Calculated properties

formula  case  functional  remark  result
bond-switching model of amorphous SiO$_2$ at normal density  one HCl molecule, at one cell's bottleneck, in a ring of 7 Si and 7 O atoms, centred 2.13 Å from the nearest atom of the undisturbed glass, closest contact H to O 1.65 Å, at the transition state  r2SCAN+rVV10  the glass is a bond-switching model  net Bader charge on the molecule -0.01 e; bond length of the molecule 1.303 Å; largest shift in position of a host atom 0.52 Å; E$_{strain}$ (glass) 0.80 eV
amorphous-phase As$_2$Se$_3$  one N2 molecule, at one cell's bottleneck, centred 2.19 Å from the nearest atom of the undisturbed glass, closest contact N to As 2.99 Å, at the transition state  r2SCAN+rVV10  a learned potential made the glass; what the saddle joins is unconfirmed; the barrier is only a lower bound for its path  net Bader charge on the molecule -0.09 e; bond length of the molecule 1.115 Å; largest shift in position of a host atom 1.55 Å; E$_{strain}$ (glass) 0.86 eV
amorphous-phase SnO$_2$  one triplet O2 molecule, at one cell's bottleneck, in a ring of 5 Sn and 5 O atoms, centred 1.64 Å from the nearest atom of the undisturbed glass, closest contact O to O 2.04 Å, at the transition state  r2SCAN+rVV10  a learned potential made the glass; the search can miss sites where the gas takes an electron or reacts; the gas is partly an ion, which semilocal DFT favours; some of the gas's spin passes to the glass; a lower path may be missing  net Bader charge on the molecule -0.50 e; molecular spin population as a fraction of that of the isolated molecule 0.70; bond length of the molecule 1.310 Å; largest shift in position of a host atom 0.48 Å; E$_{strain}$ (glass) 1.38 eV